interface of ZnS0.3125Se0.6875 with GaAs0.5625P0.4375, pseudomorphic on GaAs(110) / HSE06 with spin–orbit coupling / valence-band edge of ZnS0.3125Se0.6875 above that of GaAs0.5625P0.4375 -0.896 eV / calculated energy gap of ZnS0.3125Se0.6875 2.38 eV / calculated energy gap of GaAs0.5625P0.4375 1.59 eV
MgO2H2(0001)/Sr2Ge(100) / r²SCAN+rVV10 with HSE06 band edges / valence-band edge of MgO2H2 above that of Sr2Ge -5.28 eV / conduction-band edge of MgO2H2 above that of Sr2Ge 0.480 eV
GaPO4(10-12)/Ca4Sb2O(001) interface / r²SCAN+rVV10 / work per unit area to separate the interface into two free surfaces 1.50 J/m2 / d_min (film–substrate) 2.09 Å / potential step due to the interface dipole 1.81 eV
IrAs3(110)/NaH(100) / r²SCAN+rVV10 with HSE06 band edges / valence-band edge of IrAs3 above that of NaH 2.64 eV / conduction-band edge of IrAs3 above that of NaH -1.53 eV
Pa(101)/AgInTe2(110) interface / r²SCAN+rVV10 / d_min (film–substrate) 3.09 Å / potential step due to the interface dipole -0.814 eV
GaAs0.875P0.125/Al0.6875Ga0.3125As on GaAs(001) / HSE06 with spin–orbit coupling / conduction-band edge of Al0.6875Ga0.3125As above that of GaAs0.875P0.125 0.188 eV / valence-band edge of GaAs0.875P0.125 above that of Al0.6875Ga0.3125As 0.365 eV / calculated energy gap of GaAs0.875P0.125 1.40 eV / calculated energy gap of Al0.6875Ga0.3125As 1.95 eV
MnFe2Co3 in P4/mmm / DFT (r2SCAN) / maximum on-site magnetic moment 3.34 Bohr magnetons / saturation magnetization 2.363 T / absolute spin polarisation at the Fermi level 78 % / min(E_non-FM) − E_FM 183 meV per magnetic atom
Aea2 Si2CN4(100) on Fm-3m BaSe(100) / r²SCAN+rVV10 / work per unit area to separate the interface into two free surfaces 0.722 J/m2 / d_min (film–substrate) 2.30 Å / potential step due to the interface dipole 0.502 eV
LiF(100)/MgSe(100), lattice match 2 / r²SCAN+rVV10 with HSE06 band edges / valence-band edge of LiF above that of MgSe -5.83 eV / conduction-band edge of LiF above that of MgSe 3.49 eV
CuS(0001)/trigonal Si3N4(10-10) interface / r²SCAN+rVV10 (remark: this method failed a lab check: work of separation) / work per unit area to separate the interface into two free surfaces 1.29 J/m2
PrCd(110)/Cu2GeSe3(010) interface / r²SCAN+rVV10 (remark: this method failed a lab check: work of separation) / work per unit area to separate the interface into two free surfaces 2.12 J/m2
R-3m PtTe(0001) on P-3m1 HfTe2(0001) / r²SCAN+rVV10 / work per unit area to separate the interface into two free surfaces 0.445 J/m2 / d_min (film–substrate) 3.80 Å / work function difference (PtTe minus HfTe2) -0.0688 eV
HfO2(111) (baddeleyite type) with a Cd(0001) overlayer / r²SCAN+rVV10 / interface distance d_int 2.33 Å
Pnma BaI2(100) on P63mc ZnO(11-20) / r²SCAN+rVV10 / work per unit area to separate the interface into two free surfaces 0.522 J/m2 / d_min (film–substrate) 2.66 Å / potential step due to the interface dipole 0.492 eV
Sr2NBr(10-14)/MoSe2(0001) interface, lattice match 2 / r²SCAN+rVV10 / work per unit area to separate the interface into two free surfaces 0.458 J/m2 / d_min (film–substrate) 3.25 Å / potential step due to the interface dipole -1.09 eV
HfGe2 in Cmcm / DFT (r2SCAN) / modulus of rigidity 75 GPa / Young's modulus 187 GPa